Calculated properties

1. Ba2Ta5O9 in P4/mmm: linear response in PBEsol electron-phonon interaction constant λ 0.18